formula	space group	case	functional	mean transverse strain ε_trans [%]
2H-WSe2	P63/mmc	-1% uniaxial strain along [0001]	r2SCAN+D3(BJ)	0.048
hexagonal BaBr2	P-62m	-3% uniaxial strain along [1-100]	DFT (r2SCAN)	1.186